{"formula": "monoclinic HfTiGaSi2", "sg": "Cm, #8", "xc": "RPA@r2SCAN", "energy of mixing from Hf2GaSi2 and Ti2GaSi2 in the Immm structure [meV/atom]": 8.110}